Calculated properties

| Formula | Symmetry | Case | Method | Result |
|---|---|---|---|---|
| ordered GeTe<sub>0.5</sub>Se<sub>0.5</sub> | Pm, monoclinic | - | HSE06 with spin-orbit coupling | HSE06 overall share of conduction-band-edge spins along a single axis 82 %; ΔE<sub>valley</sub> (VBM, HSE06) 0.000 meV; HSE06 lowest direct band gap minus fundamental band gap, both including spin–orbit coupling 0.02 eV |
| Ir<sub>2</sub>Si | Pnma, orthorhombic | (013) surface | learned potential, on a structure that it relaxed and DFT didn't | E<sub>ads</sub>(O) from an ML potential on its own relaxed geometry without DFT relaxation -0.06 eV |
| Al<sub>3</sub>NiHf<sub>2</sub> | R-3m, rhombohedral | (01-15) surface, no spin | DFT-r2SCAN | surface energy σ 2.12 J/m2 |
| Y3Ni2Ga9 | Immm | - | DFT-r2SCAN | incompressibility 94 GPa |